Calculated properties

Compound & Symmetry & System & Functional & Remark & Total magnetization of the cell [μB] & Maximum atom-resolved spin moment [μB] \\
\hline
CsNa2CuO2 & I4/mmm & neutral missing copper atom, 30-atom supercell & PBEsol & - & 1 & 0.121 \\
tavorite-type LiNiSO4F & - & substitutional lead on the lithium site, site fraction 1/4 & PBEsol+U & doubtful: the moment doesn't fit the electron count, so bands are partly filled on this k-mesh & 0.570 & 1.730 \\
Na3LuCl6 & R3 & neutral Na vacancy (site 2 of 3), 30-atom cell & PBEsol & - & 0.998 & 0.148 \\
K2Mg2AsBi & P4mm & substitutional copper on the magnesium site, site fraction 1/8 & mTASK & doubtful & 0.333 & 0.054 \\